Calculated properties

triclinic CuV₃O₈ (No. 2)
functional: r2SCAN
conduction-band effective mass 24° off the ac-plane normal: 1.9 m0
electron effective mass me* at 31° from c: 3.0 m0
electron effective mass at 38° from the a axis: 7.7 m0

triclinic C₁₁H₁₇NO₃ (No. 1)
functional: r2SCAN+rVV10
me* at 8° from [101]: 3.1 m0
conduction-band effective mass 9° off the ac-plane normal: 14 m0